According to r2SCAN+rVV10, C11H8FeN4O7 in No. 2 has an average Bader charge of Fe of 1.65 e, an average Bader charge of C of 0.66 e, an average Bader charge of O of -1.24 e, an average Bader charge of N of -1.34 e and an average Bader charge of H of 0.64 e.
According to r2SCAN meta-GGA, TaMn2Pt9 in P4/mmm has a magnetic moment per atom of 0.8 μB/atom.
According to r2SCAN meta-GGA, Zr3NiIr2Al3 in No. 189 has a volume of 17 Å3/atom.
According to r2SCAN meta-GGA, Ti13Bi3 in Amm2 has an electronic density of states N(EF) with SO coupling of 0.57 per eV per atom.
According to r2SCAN meta-GGA, CaScZn4 in No. 47 has a shortest Zn–Zn distance of 2.45 Å, a distance between the nearest scandium and zinc atoms of 2.99 Å and a distance between the nearest calcium and zinc atoms of 3.07 Å.
At the r2SCAN+U shifted to the HSE06 gap level, MnP3O9 in No. 2 shows a photon energy at which the direct absorption coefficient reaches 1 μm⁻¹ of 3.51 eV, a calculated blueshift of the absorption onset from the bandgap of 0.03 eV, a photon energy at which the direct absorption coefficient reaches 10 μm⁻¹ of 3.55 eV, an α_direct at λ = 589 nm of 0.00 per μm and an ideal solar cell efficiency for a 0.5 μm thick absorber with direct absorption only of 1.2 %.
According to r2SCAN meta-GGA, Sr3Pt2Zn9 in No. 71 has a platinum 5d occupation number per atom of 9.4, a normalized first moment of the occupied Pt 5d projected density of states about EF of -3.16 eV, a zinc 3d occupation number per atom of 10 and a normalized first moment of the occupied Zn 3d projected density of states about EF of -7.43 eV.
At the r2SCAN meta-GGA level, VRu3Si2 in P4/mmm shows a calculated bandgap energy of 0.0 eV.
According to r2SCAN+rVV10, C6H12CuN2O8 in No. 43 has a density-of-states mass of conduction electrons of 17 mₑ, an effective density of states for electrons at room temperature of 1.7e+21 per cm³, a separation between the lowest conduction band and the next one of the same spin of 0.00 eV, an energy distance to the bottom of the conduction band of opposite spin of 2.39 eV, a hole effective mass of 7.4 mₑ and a hole density-of-states effective mass of 3.9 mₑ.
According to r2SCAN meta-GGA, CeY3N4 in No. 65 has a distance between the nearest yttrium and nitrogen atoms of 2.46 Å and a distance between the nearest cerium and nitrogen atoms of 2.47 Å.
According to r2SCAN+rVV10 shifted to the HSE06 gap, KZrCl14 in No. 1 has a calculated blueshift of the absorption onset from the bandgap of 0.01 eV, a photon energy at which the direct absorption coefficient reaches 10 μm⁻¹ of 4.24 eV, an α_direct at λ = 589 nm of 1.8 per μm and an ideal solar cell efficiency for a 0.5 μm thick absorber with direct absorption only of 27.1 %.
At the r2SCAN+rVV10 shifted to the HSE06 gap level, C8H8N2Se in No. 14 shows a photon energy at which the direct absorption coefficient reaches 1 μm⁻¹ of 3.91 eV, a calculated blueshift of the absorption onset from the bandgap of 0.03 eV, a photon energy at which the direct absorption coefficient reaches 10 μm⁻¹ of 3.97 eV, an α_direct at λ = 589 nm of 0.00 per μm and an ideal solar cell efficiency for a 0.5 μm thick absorber with direct absorption only of 0.1 %.